DFT results

PBEsol predicts that monoclinic ZnCdSeTe in Cc has an enthalpy of formation of -0.49 eV atom⁻¹.

LDA gives RbK2ScCl6 in R-3 (remark: doubtful: it includes the strain energy of another functional's geometry) an enthalpy of formation of -2.22 eV atom⁻¹.

r²SCAN gives Fr4ZnSb2 in R-3m an enthalpy of formation of -0.54 eV atom⁻¹.

PBEsol predicts that B3 BeTe has an enthalpy of formation of -0.36 eV atom⁻¹.

MS2 predicts that cubic Hf-Ru-Pd compound Hf2RuPd in Fm-3m has an enthalpy of formation of -0.66 eV atom⁻¹.

r²SCAN+D3(BJ) gives tetragonal Ta-Pd-Al compound TaPdAl in I4mm an enthalpy of formation of -0.57 eV atom⁻¹.

HSE06+D3(BJ) predicts that TaBrCl in P3m1 (remark: doubtful: the cells may be in different spin or electronic states, so their differences needn't come from the stated change) has an enthalpy of formation of -0.82 eV atom⁻¹.

r²SCAN predicts that monoclinic Cd3ZnSSeTe2 in Cm has an enthalpy of formation of -0.66 eV atom⁻¹.